Simulation summary

Formula & Case & Functional & Remark & Result \\
\hline
hydroxylated α-cristobalite SiO$_2$(101) with 4.9 single silanols per nm² & reaction O-GaEt2* + H2O + H2O → O-GaEt(OH)* + C2H6 + H2O (co-reactant's ligand exchange; following O-H* + GaEt3 → O-GaEt2* + C2H6; the grafted Ga is bonded to one O and one OH of the surface), A = 1.63 nm² per surface cell & ωB97M-V//r²SCAN+rVV10 with a CCSD(T) cluster correction & not checked against measurements & co-adsorption energy of both molecules before reaction (negative if bound) -1.40 eV; reaction energy (from the separated reactants to the separated products) -0.61 eV; reaction energy (from the separated reactants to the adsorbed products, before desorption) -1.02 eV; desorption energy of both gaseous products 0.41 eV \\
β-Si3N4(0001) with 6.0 NH2 and 6.0 NH per nm² & reaction N-MoCl4* + NH3 + NH3 → N-MoCl3(NH2)* + NH3·HCl (co-reactant's ligand exchange; following N-H* + MoCl5 → N-MoCl4* + HCl; the grafted Mo is bonded to one N of the surface; one surface proton has also moved), 1.50 nm² cell & HSE06-D3(BJ)//r²SCAN+rVV10 & not checked against measurements & co-adsorption energy of both molecules before reaction (negative if bound) -1.26 eV; reaction energy (from the separated reactants to the adsorbed products, before desorption) -0.68 eV \\
(110)-oriented silicon in which every top surface atom carries one F atom & etch step (*Si)(*SiF)2SiF + H2O(g) + H2O(g) → (*Si)(*SiF)2Si(OH) + HF(g) + H2O(g) (H2O replacing F, with a second H2O as the proton's relay), simulation cell of 1.25 nm² & r²SCAN+rVV10 & not checked against measurements & co-adsorption energy of both molecules before reaction (negative if bound) -1.16 eV; reaction energy (from the separated reactants to the separated products) 0.20 eV; reaction energy (from the separated reactants to the adsorbed products, before desorption) -0.39 eV; desorption energy of both gaseous products 0.59 eV \\